rutile TiO2 with 4 interstitial H and 1 Ti vacancy in 16 formula units, lowest arrangement found, stress-free, space group C2/m, the ideal rutile cell's axes a ≤ b, single domain at 0 K and fixed strain | r²SCAN+rVV10 with PBEsol's Born charges and ε∞ (remark: this method missed its lab check; functionals disagree over twofold along one direction; functionals disagree on whether it's polar; undoped rutile TiO2 comes out much too soft) | lowest principal static permittivity 115 | middle principal static permittivity 145 | highest principal static permittivity 412
CaTiO$_3$-based perovskite alloy with 4 La on the Ca sublattice and 4 Al on the Ti sublattice per 8 formula units, single quasirandom supercell, lattice fixed at its zero-stress parameters, P1 symmetry, a ≤ b ≤ c in pseudocubic notation, single-domain state at 0 K | PBEsol (remark: the same calculation in r2SCAN+rVV10 missed its lab check; the perovskite cell's tilts and polarity may come from its cation order; the cell is polar, so this may be a frozen ferroelectric's response; r2SCAN+rVV10 overestimates undoped CaTiO3's permittivity) | lowest principal static permittivity 39.5 | middle principal static permittivity 50.6 | highest principal static permittivity 53.2
perovskite-type SrTiO$_3$, (110) film at -3% biaxial strain, space group Imm2, pseudocubic axes a ≤ b, single domain at 0 K and fixed strain | r²SCAN+rVV10 with PBEsol's Born charges and ε∞ (remark: this method missed its lab check; a very soft mode makes the permittivity uncertain normal to the film; functionals disagree on whether it's polar; the cell is polar, so this may be a frozen ferroelectric's response; omits the quantum motion that keeps real SrTiO3 non-polar) | lowest principal static permittivity 74.2 | middle principal static permittivity 284 | highest principal static permittivity 580
Ba-doped SrTiO$_3$ perovskite (3 Ba replacing Sr per 4 f.u.), lowest arrangement found, (001) film at +3% biaxial strain, space group Pmm2, pseudocubic axes a ≤ b, single domain at 0 K and fixed strain | r²SCAN+rVV10 with PBEsol's Born charges and ε∞ (remark: this method missed its lab check; for one orientation of the dopants; the cell is polar, so this may be a frozen ferroelectric's response; omits the quantum motion that keeps real SrTiO3 non-polar) | lowest principal static permittivity 20.1 | middle principal static permittivity 37.8 | highest principal static permittivity 69.9
perovskite SrTiO3, (110) film clamped to the lattice of SrVO3, space group Imma, pseudocubic axes a ≤ b, single domain at 0 K and fixed strain | LDA (remark: the same calculation in r2SCAN+rVV10 missed its lab check; functionals disagree over twofold along one direction; functionals disagree on whether it's polar; omits the quantum motion that keeps real SrTiO3 non-polar) | lowest principal static permittivity 101 | middle principal static permittivity 420 | highest principal static permittivity 434
oxygen-deficient Al-doped rutile TiO$_2$ (4 Ti-site Al and 2 O vacancies in 8 f.u.), minimum-energy configuration among those tried, relaxed to σ = 0, SG P1, ideal rutile axes a ≤ b, one domain, 0 K, constant strain | LDA (remark: the same calculation in r2SCAN+rVV10 missed its lab check; the rutile cell is probably only metastable; undoped rutile TiO2 comes out much too soft) | lowest principal static permittivity 17.9 | middle principal static permittivity 20.8 | highest principal static permittivity 31.7
Ba$_3$Zr$_2$O$_7$ in the Ruddlesden-Popper structure, (001) film at 0% biaxial strain, space group Cmcm, the ideal Ruddlesden-Popper cell's axes a ≤ b, single domain at 0 K and fixed strain | PBEsol (remark: not checked against measurements; functionals give different space groups) | lowest principal static permittivity 25.7 | middle principal static permittivity 48.4 | highest principal static permittivity 57.4
anatase-phase TiO$_2$ in which cerium replaces 1 of the titanium atoms in 16 formula units, stress-free, space group C2, the ideal anatase cell's axes a ≤ b, single domain at 0 K and fixed strain | r²SCAN+rVV10 with PBEsol's Born charges and ε∞ (remark: this method missed its lab check; the cell is polar, so this may be a frozen ferroelectric's response) | lowest principal static permittivity 30.3 | middle principal static permittivity 73.9 | highest principal static permittivity 79.9